First-principles data

compound & theory & size of the barrier's strain [%] \\
\hline
CdS on +0%-strained Ga$_{3}$InAs$_{4}$ (anion first) & DFT-PBEsol & 0.983 \\
MgZnSeTe on Ga3InP3Sb at +2.25% strain, cation first & DFT-PBEsol & 2.92 \\
cation-first InAs/Ga$_{2}$In$_{2}$PAs$_{3}$ interface with Ga$_{2}$In$_{2}$PAs$_{3}$ under +1.75% strain & DFT-PBEsol & 2.72 \\
Mg$_{2}$Zn$_{2}$Se$_{3}$Te grown cation layer first on In$_{2}$PAs strained by −0.3%, with As–Zn pairs incorporated & DFT-PBEsol & 1.06 \\
cation-first MgCd$_{3}$Se$_{4}$/GaIn$_{3}$As$_{4}$ interface with GaIn$_{3}$As$_{4}$ under +1% strain & DFT-PBEsol & 0.0942 \\
cation-first In$_{4}$P$_{3}$As/Ga$_{3}$InAs$_{3}$Sb interface with Ga$_{3}$InAs$_{3}$Sb under +0.5% strain & DFT-PBEsol & 0.377 \\
cation-first AlInAs$_{2}$/GaInAs$_{2}$ interface with GaInAs$_{2}$ under −1% strain & DFT-PBEsol & 1.13 \\
CdS on +0.8%-strained GaAs (anion first) & DFT-PBEsol & 2.04 \\